r2SCAN predicts that a Ga atom (bonded to 4 O; 3.05 Å from the defect) at an O vacancy holding one H (charge -1; as H on metal; the missing O was bonded to 3 Ga; nearest metals Ga at 1.9 Å, Ga at 2.0 Å, Ga at 2.2 Å, Ga at 3.0 Å and Ga at 3.2 Å) in amorphous Ga2O3 (remark: not checked against measurements; a learned potential made the glass; metals trap two of the electrons; without the cell's charged background, about 0.2 eV higher per unit of positive charge; with the core hole its sign may differ) has a Ga 1s binding energy shift without final-state effects, relative to the Ga average in the defect-free film of -0.25 eV and an initial-state Ga 1s core-level shift (CLS) from the same atom's binding energy in the pristine structure of -0.10 eV.
r2SCAN gives a Ga atom (neighbours O at 1.86, 1.87, 2.00 and 2.03 Å; H at 1.65 Å; nearest metal In at 3.05 Å; 1.65 Å from the defect) at an O vacancy holding one H (charge +1; as H on metal; the missing O was bonded to 1 In and 2 Ga; nearest metals Ga at 1.9 Å, In at 2.2 Å, Ga at 2.4 Å, Ga at 2.9 Å and Ga at 3.5 Å) in amorphous In-Ga oxide (In:Ga = 1:1) (remark: not checked against measurements; a learned potential made the glass; without the cell's charged background, about 0.2 eV higher per unit of positive charge; with the core hole its sign may differ) a Ga 1s binding energy shift without final-state effects, relative to the Ga average in the defect-free film of 0.35 eV and an initial-state Ga 1s core-level shift (CLS) from the same atom's binding energy in the pristine structure of 0.43 eV.
r2SCAN predicts that a Ga atom (bonded to 4 O; 2.98 Å from the defect) at an O vacancy holding one H (charge +1; as H on metal; the missing O was bonded to 2 In and 1 Ga; nearest metals Ga at 1.9 Å, In at 2.7 Å, Ga at 3.0 Å, Ga at 3.2 Å and In at 3.2 Å) in amorphous indium-gallium oxide (1:2 In:Ga) (remark: not checked against measurements; a learned potential made the glass; without the cell's charged background, about 0.2 eV higher per unit of positive charge; with the core hole its sign may differ) has a Ga 1s binding energy shift without final-state effects, relative to the Ga average in the defect-free film of -0.08 eV and an initial-state Ga 1s core-level shift (CLS) from the same atom's binding energy in the pristine structure of 0.07 eV.
r2SCAN predicts that a Ga atom (bonded to 4 O; to 5 O without the defect; 2.09 Å from the defect) at an O vacancy (charge 0; the missing O was bonded to 3 Ga; nearest metals Ga at 1.4 Å, Ga at 1.7 Å, Ga at 2.1 Å, Ga at 3.1 Å and Ga at 3.6 Å) in amorphous indium-gallium oxide (1:5 In:Ga) (remark: not checked against measurements; a learned potential made the glass; with the core hole its sign may differ) has a Ga 1s binding energy shift without final-state effects, relative to the Ga average in the defect-free film of 0.46 eV and an initial-state Ga 1s core-level shift (CLS) from the same atom's binding energy in the pristine structure of 0.55 eV.
r2SCAN predicts that a Ga atom (bonded to 4 O; 2.94 Å from the defect) at an O vacancy holding one H (charge +1; as H on metal; the missing O was bonded to 3 Ga; nearest metals Ga at 1.8 Å, Ga at 1.9 Å, Ga at 2.9 Å, Ga at 3.5 Å and Zn at 3.5 Å) in amorphous gallium-zinc oxide (2:1 Ga:Zn) (remark: not checked against measurements; a learned potential made the glass; without the cell's charged background, about 0.2 eV higher per unit of positive charge; with the core hole its sign may differ) has a Ga 1s binding energy shift without final-state effects, relative to the Ga average in the defect-free film of 0.01 eV and an initial-state Ga 1s core-level shift (CLS) from the same atom's binding energy in the pristine structure of 0.41 eV.
r2SCAN predicts that a Ga atom (bonded to 4 O; 3.66 Å from the defect) at an O vacancy holding one H (charge +1; as H on metal; the missing O was bonded to 1 In and 2 Ga; nearest metals Ga at 1.6 Å, Ga at 2.8 Å, In at 2.8 Å, In at 2.9 Å and Zn at 3.2 Å) in amorphous In-Ga-Zn oxide (In:Ga:Zn = 1:2:1) (remark: not checked against measurements; a learned potential made the glass; without the cell's charged background, about 0.2 eV higher per unit of positive charge; with the core hole its sign may differ) has a Ga 1s binding energy shift without final-state effects, relative to the Ga average in the defect-free film of -0.20 eV and an initial-state Ga 1s core-level shift (CLS) from the same atom's binding energy in the pristine structure of 0.01 eV.
r2SCAN predicts that a Ga atom (neighbours O at 1.83, 1.83, 1.86 and 1.92 Å; nearest metal Ga at 2.74 Å; 2.32 Å from the defect) at an O vacancy (charge +2; the missing O was bonded to 2 Ga and 1 Zn; nearest metals Ga at 2.3 Å, Zn at 2.4 Å, Ga at 2.6 Å, Ga at 3.5 Å and Ga at 3.6 Å) in non-crystalline In–Ga–Zn oxide with [In]:[Ga]:[Zn] = 1:4:1 (remark: not checked against measurements; a learned potential made the glass; without the cell's charged background, about 0.2 eV higher per unit of positive charge; with the core hole its sign may differ) has a Ga 1s binding energy shift without final-state effects, relative to the Ga average in the defect-free film of 0.41 eV and an initial-state Ga 1s core-level shift (CLS) from the same atom's binding energy in the pristine structure of 0.82 eV.
r2SCAN gives a Ga atom (bonded to 5 O; to 4 O without the defect; 2.63 Å from the defect) at interstitial H (charge +1; as a hydroxyl; nearest metals Ga at 2.4 Å, Zn at 2.6 Å, Ga at 2.6 Å, Zn at 3.1 Å and Ga at 3.1 Å) in amorphous gallium-zinc oxide (5:1 Ga:Zn) (remark: not checked against measurements; a learned potential made the glass; includes a lasting rearrangement of the glass; without the cell's charged background, about 0.2 eV higher per unit of positive charge; with the core hole its sign may differ) a Ga 1s binding energy shift without final-state effects, relative to the Ga average in the defect-free film of -0.14 eV and an initial-state Ga 1s core-level shift (CLS) from the same atom's binding energy in the pristine structure of -0.21 eV.